wurtzite GaN [P63mc], Li on Ga's site next to interstitial H, charge 0, spin 1/2, about Cs symmetry, nucleus: Ga with 4 N at 1.94 to 1.95 Å, 4.76 Å from the atom with the most spin, mean of 2 alike | r2SCAN on HSE06 geometries | e²qQ/h for ⁶⁹Ga -3.12 MHz | Voronoi spin population of the atom 0.002 electrons